{"compound": "Zr₅Ru₄Co", "space_group": "P4/mmm", "system": "under 9 GPa", "method": "LDA", "calculated Eg [eV]": 0.00}
{"compound": "WSe₂", "space_group": "P6̄m2", "system": "-3% equibiaxial strain in (0001)", "method": "HSE06+D3", "calculated Eg [eV]": 1.57, "lab value": "unstrained WSe2 (P63/mmc): band gap 1.16 eV (single crystal, indirect, photocurrent spectroscopy)"}